Calculated properties

Calculations on tetragonal Ni4Pt (space group I4/m) (-4.5% [110] uniaxial strain) with SevenNet-0 (machine-learned potential) yield an energy relative to the unstrained cell of 8.526 meV/atom and a uniaxial stress, positive in tension of -4.636 GPa.
With DFT-PBEsol, we obtain for Cs4TlCl5 (space group I4) (-2.4% uniaxial strain along [100]) an energy relative to the unstrained cell of 1.535 meV/atom and a uniaxial stress, positive in tension of -0.522 GPa.
With DFT-PBEsol, we obtain for orthorhombic Cd3STe2 (space group Imm2) (ε_biax = -3% in the (001) plane, all other strains zero) an energy relative to the unstrained cell of 19.99 meV/atom and a mean in-plane stress, positive in tension of -3.474 GPa.
Calculations on VIrCo (space group P63/mmc) (+1.5% biaxial strain in the (0001) plane, other dimensions held) with MACE-MPA-0 (machine-learned potential) yield an energy relative to the unstrained cell of 9.949 meV/atom and a mean in-plane stress, positive in tension of 8.090 GPa.